Simulation summary

At the r2SCAN level, diffusion of the interstitial H in bulk RuAl (remark: this method missed its lab check) shows a migration barrier of 0.20 eV.

According to r2SCAN, Σ3 (111)[1-10] symmetric tilt grain-boundary diffusion of the substitutional Pd–vacancy pair, vacancy on Ni sites, in CsCl-type NiAl (remark: not checked against measurements; a lower path may exist) has a migration barrier (along [1-10]) of 2.66 eV, a migration barrier (along [11-2]) of 2.66 eV, a migration barrier in the easiest direction minus the bulk's of -0.08 eV and a migration barrier in the easiest direction minus the bulk's, plus the segregation energy of -0.51 eV.

According to HSE06 on r2SCAN geometries, molybdenum diffusion by exchange with a vacancy in V2AlC (vanadium aluminium carbide) (space group P6_3/mmc) (replacing aluminum, with an aluminum-site vacancy as its partner) (remark: not checked against measurements; a hybrid on so coarse a k-mesh is unreliable in a metal; activation energies built on it missed their lab check) has a migration barrier (within the (001) plane) of 1.49 eV and a top of the highest hop in which the guest moves (above the lowest guest-vacancy pair) of 1.49 eV.

According to PBEsol, diffusion of the pair of substitutional P and a vacancy on Al sites along the Σ11 (113)[1-10] symmetric tilt grain boundary in L12 Al3Sc (remark: not checked against measurements; a lower path may exist) has a migration barrier (along [1-10]) of 1.39 eV, a migration barrier (along [33-2]) of 1.45 eV, a migration barrier in the easiest direction minus the bulk's of 0.24 eV and a migration barrier in the easiest direction minus the bulk's, plus the segregation energy of -0.33 eV.

According to PBEsol on r2SCAN geometries, Ta_i diffusion in TiB2 (titanium diboride) (space group P6/mmm) (remark: not checked against measurements) has a migration barrier (within the (001) plane) of 3.74 eV and a upper bound on the migration barrier (in all three dimensions) of 4.35 eV.

According to PBEsol on r2SCAN geometries, Sn migration by the vacancy mechanism in RhAl (space group Pm-3m) (starting from Sn on Rh's site and a vacancy of Rh, whose lowest pair has Sn moved to Al's site) (remark: not checked against measurements; an upper bound; activation energies built on it missed their lab check) has a migration barrier (in all three dimensions) of 3.57 eV and a top of the highest hop in which the guest moves (above the lowest guest-vacancy pair) of 1.08 eV.

At the PBEsol on r2SCAN geometries level, Os migration by the interstitial mechanism in NbB2 (space group P6/mmm) (remark: not checked against measurements) shows a migration barrier (within the (001) plane) of 3.74 eV, a upper bound on the migration barrier (in all three dimensions) of 4.10 eV, a solution energy at the highest saddle (against bulk Os) of 11.50 eV, an energy of the true interstitial above the lowest form, where it takes a host atom's site of 3.27 eV and a migration barrier as a true interstitial, never resting on a host atom's site of 0.47 eV.

At the r2SCAN level, vacancy-mediated lanthanum diffusion on the boron sublattice in cubic boron monoarsenide (path: the lowest for long-range travel, charge -3) (remark: not checked against measurements) shows a migration barrier of 3.17 eV, a migration volume (positive if pressure raises the barrier) of -1.3 Å³, a slope of the migration barrier with tensile biaxial strain in the (001) plane (minimum over orientations) of -14 meV/%, a slope of the migration barrier with tensile biaxial strain in the (001) plane (maximum over orientations) of 64 meV/%, a slope of the migration barrier with tensile strain under uniaxial stress along [110] (minimum over orientations) of -30 meV/% and a slope of the migration barrier with tensile strain under uniaxial stress along [110] (maximum over orientations) of 45 meV/%.